Calculated properties

formula; space group; system; method; result
Cd2OS; I-42d; P atom occupying a S lattice site, 25% P doping; r2SCAN; "total spin moment ms of the cell 1 μB; largest local magnetic moment (spin contribution) 0.286 μB"
CoRhMo2; P4/mmm; Nb atom occupying a Mo lattice site, 1 of 16 replaced; BLYP; N(E) within ~0.4 eV of EF 0.780 states/eV per atom
VTa4NbC6; P3m1; -; HSEsol; N(E) within ~0.4 eV of EF 0.278 states/eV per atom
InY2N(001); Cmcm; film thickness 12.0 Å; r2SCAN; work function φ 3.02 eV